First-principles data

Nb3Cu2Pb2 (I4/mmm) / r2SCAN meta-GGA / bulk modulus B0: 58 GPa
BaLa11 (P-3m1) / r2SCAN+rVV10 (remark: the magnetic order is undecided) / net magnetic moment μ: 0.04 μB/atom
Zr15Ni16Sn14Sb2 (I-42m) / r2SCAN meta-GGA / formation energy per atom: -0.69 eV per atom
BeNiF6 (P2_1/c) / r2SCAN+rVV10 / net magnetic moment μ: 0.00 μB/atom
Ni2B (I4/mcm) / r2SCAN meta-GGA / density ρ: 8.32 g/cm³ / energy above the lowest-energy combination of other phases: -21 meV per atom / cohesive energy per atom: 5.43 eV per atom / total DOS at the Fermi energy: 0.57 per eV per atom [experimental value: density 7.9 g/cm³ (298 K)]
Bi2OF4 (C2/c) / G₀W₀@r2SCAN (with r2SCAN's spin-orbit coupling added) / computed lowest direct G₀W₀ quasiparticle gap including SOC: 5.81 eV / lowest direct bandgap relative to the fundamental bandgap (one-shot GW with spin-orbit interaction): 0.08 eV
CdGeSe2 (Pnma) / r2SCAN meta-GGA / density ρ: 5.29 g/cm³ / cohesive energy per atom: 2.92 eV per atom
Tl4WTeO12 (P321) / r2SCAN+rVV10 / formation energy per atom: -1.25 eV per atom